DFT results

Formula & Symmetry & System & Method & Remark & Result \\
\hline
polar Pca2₁ HfO2 containing Mg on 6.25% of cation sites together with compensating O-site vacancies on 3.12% of O sites & - & one Hf30Mg2O62 quasi-random supercell as a single-domain (111) film, equibiaxial strain of 0%, Voigt axes set with 1 on the long axis and 3 on the polarization vector counted from the fluorite structure & r2SCAN+rVV10 & not checked against measurements & elastic stiffness constant C44 82 GPa; elastic stiffness constant C55 84 GPa; elastic stiffness constant C66 112 GPa \\
the gas-phase ion-pair formation e⁻ + InF(NH2)2 → InF(NH2)⁺ + NH2⁻ + e⁻ & - & - & CCSD(T)//ωB97X-D3(BJ) & not checked against measurements & thermodynamic threshold (T = 0 K) 10.07 eV \\
Rh atom adsorbed on Si-terminated B20-RhSi(111) & - & most stable termination, unreconstructed & PBEsol + transition-state theory with r2SCAN vibrations & the same calculation in r2SCAN missed its lab check on pure metals' adatoms; this ideal face wouldn't be stable in equilibrium & log10 D_defect (cm²/s) at 300 °C -20.8 \\
Nb2B3 & Cmcm & - & DFT (r2SCAN) & not checked against measurements & (ρ₀λ)_a, constant mean free path 10.8 ×10⁻¹⁶ Ω m²; ρ₀λ product along b (constant mean free path approximation) 14.5 ×10⁻¹⁶ Ω m²; product of bulk resistivity and electron mean free path for current along c, with constant mean free path 8.62 ×10⁻¹⁶ Ω m²; direction-averaged ρ₀λ product (constant mean free path approximation) 10.8 ×10⁻¹⁶ Ω m² \\
rs-GaN with 6.25% Hf and 2.08% charge-compensating vacancies on the cation sites & - & zero external stress, random alloy modelled by one Ga44Hf3N48 SQS & DFT (LDA) & not checked against measurements & lattice constant a 4.210 Å \\
reaction Ti(CH3CH(CH3)O)2(NH2)* → Ti(CH3CH(CH3)O)(NH2)* + CH3CH(CH3)O* on N/Ti-terminated TiN(100) & - & - & harmonic transition-state theory on r2SCAN+rVV10//rev-vdW-DF2 & the same calculation in rev-vdW-DF2 missed its lab check on barriers & log10 of the forward rate constant in s⁻¹ at 200 °C -2.3; log10 of the forward rate constant in s⁻¹ at 300 °C 0.4; log10 of the forward rate constant in s⁻¹ at 400 °C 2.3; log10 of the site-normalized backward rate constant in s⁻¹ at unit coverages, 300 °C 7.6 \\
In2O3 (amorphous) & - & O atom (bonded to 4 In; 3.32 Å from the defect) at an O vacancy holding one H (charge +1; as H on metal; the missing O was bonded to 4 In; nearest metals In at 2.0 Å, In at 2.1 Å, In at 2.4 Å, In at 2.4 Å and In at 3.7 Å) & HSE06 on r2SCAN geometries & such values missed their lab check; a learned potential made the glass & ¹⁷O quadrupole coupling constant (C_Q) -1.26 MHz \\
the reaction C2H4* → 2 CH2* on Rh(111) & - & - & RPBE//rev-vdW-DF2 & not checked against measurements & energy change of the surface reaction, each species adsorbed on its own 0.47 eV \\
GeBr2I⁻ formation by electron attachment to gas-phase GeBr2I2 with loss of a neutral iodine atom & - & - & CCSD(T)//ωB97X-D3(BJ) & not checked against measurements & thermodynamic threshold (T = 0 K) -1.47 eV \\
iPrOH adsorbed on bare α-MoO3(010) & - & molecularly adsorbed at 0.77 per nm² & r2SCAN+rVV10 & - & Bader net charge on the adsorbed molecule or its fragments 0.04 e; E_vac(after adsorption) − E_vac(before adsorption) -0.47 eV \\
reaction MoH(CO)3(g) + e⁻ → Mo(CO)3⁺(g) + H⁻(g) + e⁻ & - & - & ωB97M-V//ωB97X-D3(BJ) & not checked against measurements & thermodynamic threshold (T = 0 K) 8.81 eV \\
O vacancy with 2 added F atoms near the amorphous HfO2/amorphous In3GaZn2O8 interface & - & 0.1 Å from interface 1 on the amorphous HfO2 side & hybrid DFT (HSE06) & one site in one model; not checked against measurements & EB (positive = exothermic binding) from 2 atomic F, same charge 0 on both sides of the reaction 10.99 eV \\
CH* → C* + H* on the Al-terminated (110) surface of Al3Ti & - & - & r2SCAN+rVV10//rev-vdW-DF2 & not checked against measurements & energy change of the surface reaction, each species adsorbed on its own 0.83 eV \\
anatase TiO2 with 1 Zn for Ti and 1 O vacancy in 8 formula units & - & lowest arrangement found, stress-free, space group Cm, the ideal anatase cell's axes a ≤ b, single domain at 0 K and fixed strain & DFT (LDA) & the same calculation in r2SCAN+rVV10 missed its lab check; the cell is polar, so this may be a frozen ferroelectric's response & dielectric constant along b between fields of ±1 MV/cm 56.2; electric-field-induced polarisation at 1 MV/cm along the stiffer of +b and −b 4.54 μC/cm²; energy stored per unit volume in a 1 MV/cm field along the stiffer of the ±b directions 2.10 J/cm³; ΔPb from 0 to 1 MV/cm (E ∥ b, softer sense) 5.24 μC/cm²; stored energy density at 1 MV/cm along the b axis for the softer field polarity 2.48 J/cm³ \\
amorphous Ga-Zn-O with Ga:Zn = 2:1 & - & Zn atom (neighbours O at 1.91, 1.93, 2.02 and 2.04 Å; nearest metal Ga at 3.05 Å; 4.2 Å from the defect) at an O vacancy holding one H (charge 0; as H on metal; the missing O was bonded to 3 Ga; nearest metals Ga at 1.5 Å, Ga at 2.0 Å, Ga at 2.7 Å, Zn at 2.8 Å and Zn at 3.4 Å) & LAK on r2SCAN geometries & a learned potential made the glass; this form is never the stable one in HSE06 & s-orbital spin population in the atom's PAW sphere 0.004 electrons; np↑ − np↓ within the atomic PAW sphere 0.002 electrons; net spin of d character in the atom's projector augmented-wave sphere 0.002 electrons \\
gas-phase fragmentation of the TaOF3⁻ anion to F⁻ and neutral TaOF2 & - & - & ωB97M-V//ωB97X-D3(BJ) & not checked against measurements & dissociation energy at 0 K 4.16 eV \\
N vacancy near the interface of a SiO2 layer on top of Si3N4 & - & z = 3.1 Å into a-Si3N4 (z = 0 at interface 1), bonding neighbors: 3 Si & hybrid DFT (HSE06) & one site in one model & total spin magnetic moment (q = -2) 1 Bohr magnetons; nearest Si–Si spacing across the vacancy for q = -2 2.99 Å; maximum on-site spin moment from Hirshfeld partitioning, on Si, charge state -2 0.40 Bohr magnetons \\
MoS2 (2H polytype, P63/mmc) containing 7.7×10²⁰ Ta atoms per cm³ on 4.17% of its Mo lattice sites & - & ordered uncharged dopants in a bulk layered crystal, r2SCAN+rVV10-optimized lattice of the undoped material, spin-orbit effects ignored & r2SCAN on r2SCAN+rVV10 geometries & the same calculation in HSE06 missed its lab check & rigid-band optical mass of the undoped host at the same hole density 0.858 m_0; unscreened plasmon energy of the undoped host at matched hole density in the rigid-band approximation (RBA) 1.11 eV \\
α-Al2O3 & R-3c & interstitial Ru, net spin 0 μB at charge +2 and 1 μB at charge +1 & HISS & such values missed their lab check & vertical emission energy for recombination of a conduction band electron with the defect in charge state +2 1.53 eV; Franck-Condon photoionization energy for electron release from charge +1 5.18 eV; vertical emission energy for radiative capture of a hole by the defect in charge state +1 4.27 eV; vertical valence-band-to-defect transition energy, initial charge +2 7.91 eV \\
aqueous reaction with reactants NH3 and Si(OH)2(OSiH3)2 and products Si(OH)2(NH2)(OSiH3) and SiH3(OH) & - & undissociated species, c = 1 mol/L, pure H2O as implicit solvent only & ωB97M-V/SMD//B3LYP-D4 & checked against only a few measurements & Gibbs free energy change for the reaction at 25 °C 50.1 kJ/mol; electronic energy difference ΔEel (products minus reactants) 53.6 kJ/mol \\
reaction (Cp)* → cyclo[CCHCHCHCH]* + H* on Si-terminated C49-TiSi2(021) (axes a < c < b) & - & - & optB88-vdW//rev-vdW-DF2 & the same calculation in rev-vdW-DF2 missed its lab check & activation barrier relative to the adsorbed reactant 0.89 eV \\
isolated system of one neutral potassium atom and one neutral iodine atom & - & lowest state found, classical two-body scattering using the repulsive portion of V(R), COM collision energy & scalar-relativistic CCSD(T) & not checked against measurements & momentum transfer cross-section σmt at a collision energy of 100 eV 5.13 Å²; momentum transfer cross-section σmt at a collision energy of 300 eV 2.98 Å²; momentum transfer cross-section σmt at a collision energy of 1000 eV 1.46 Å²; momentum transfer cross-section σmt at a collision energy of 3000 eV 0.714 Å² \\
single Cu adatom at an A-type step on Cu(111) with Bi in every other edge site & - & - & RPBE & the same calculation in r2SCAN+rVV10 missed its lab check on metal adatoms; the adatom is metastable, as it's lower once it enters or rearranges the surface; the added element's arrangement is assumed & E_ads at the step foot (vs. free atom, negative = bound) -2.623 eV \\
(2×2)-O_hcp/Ru(0001) at θ_O = 0.25 & - & C atom (in C6H18N3Ti; bonded to 3 H and N; one of 6 alike) of the adsorbed product of the step Ti(NMe2)4 → Ti(NMe2)3* + NMe2*, adsorbed at a surface density of 0.99 × 10¹⁴ per cm² & r2SCAN ΔSCF on r2SCAN+rVV10 geometries & its lab check passed, but had no case like this; the product may have lower forms; the hole is probably overscreened in this small cell; a charge-transfer final state, so the main line may lie higher & C 1s binding energy (referenced to the Fermi level, calibrated to one measured line) 286.02 eV \\
InGaZnO4 (amorphous) & - & O atom (bonded to 1 In and 3 Zn; 3.38 Å from the defect) at an O vacancy (charge +2; the missing O was bonded to 2 Ga and 1 Zn; nearest metals Zn at 1.8 Å, Ga at 2.2 Å, Ga at 2.3 Å, Zn at 2.9 Å and Zn at 3.4 Å) & DFT (r2SCAN) & such values missed their lab check; a learned potential made the glass & ¹⁷O quadrupole coupling constant (C_Q) -2.47 MHz; quadrupole asymmetry parameter η 0.84 \\
monoclinic HfO2 & P21/c & interstitial Cr, with the pure elements as reservoirs & r2SCAN with HSE06 band edges & a lower state may be missing; not checked against measurements & formation energy (EF = Eg/2) 1.52 eV; lowest-formation-energy charge state at midgap 2 e \\
rutile TiO2 with 2 Al for Ti and 1 O vacancy in 8 formula units & - & lowest arrangement found, (001) film clamped to the lattice of RuO2, space group Cm & DD-PBE0 on r2SCAN+rVV10 geometries & not checked against measurements & computed band gap 3.80 eV \\
single W_Si defect 3.0 Å beneath the Si-terminated NiSi2(111) surface & - & tungsten relaxes away from the ideal site & RPBE on rescaled rev-vdW-DF2 geometries & the same calculation in rev-vdW-DF2 missed its lab check on pure metals & reaction energy ΔE for host + W(s) → W-substituted host + Si(s) 1.43 eV; impurity segregation energy, E(this site) − E(same site type 4.6 Å deep) 0.09 eV \\
*NiCl → *Ni + *Cl on the mixed Ni/Si-terminated NiSi(111) surface & - & - & r2SCAN+rVV10//rev-vdW-DF2 & the same calculation in rev-vdW-DF2 missed its lab check; the saddle has no imaginary mode on a rigid slab; the surface itself rearranges; the barrier may be too low, as DFT didn't follow the whole path & activation barrier relative to the adsorbed reactant 0.83 eV \\
Si dangling bond backed by two C and one N near the nitrided SiO2/4H-SiC(11-20) interface & - & 0.6 Å into the 4H-SiC from interface 1, total charge +1, reaction: among the atoms of Si-H, a step that forms C-H & HSE06 + transition-state theory with a kT/h prefactor & one path at one site in one model; a more direct path may be much lower; the end differs between HSE06 and r2SCAN; this method missed its lab check & log10(k_rev/s⁻¹) with zero-point energy correction at 125 °C 10.9; log10(k_rev/s⁻¹) with zero-point energy correction at 400 °C 11.9 \\
gaseous c-C4F8⁺ & - & doublet, cation of: octafluorocyclobutane & ωB97X-D3(BJ) & - & minimum C-F bond length 1.274 Å; longest C-F bond 1.324 Å; length of the shortest C-C bond 1.563 Å; maximum carbon-carbon bond distance 2.117 Å \\
the aqueous cleavage of the Si-O bond of Si(OH)3-OCH3 (a cluster model of deposited SiO2) by acid hydrolysis with H3O⁺ & - & 3 further explicit waters, etchant at 1 mol/L, associative path & r2SCAN-D4/SMD//B3LYP-D4 & this method missed its lab check; probably too high, as the hydronium must stay beside the bond & relative Gibbs energy of the pre-reactive complex (25 °C, separated reactants as zero) 18.8 kJ/mol; G(TS1) − G(separated reactants) for Si–O bond formation with H transfer at 25 °C 60.6 kJ/mol; free energy of the adduct intermediate relative to the isolated reactants at 25 °C 56.7 kJ/mol; Gibbs free energy of TS2 (Si–O bond cleavage with H transfer) relative to the separated reactants at 25 °C 57.9 kJ/mol; product-complex free energy at 25 °C, referenced to the free reactants 19.7 kJ/mol \\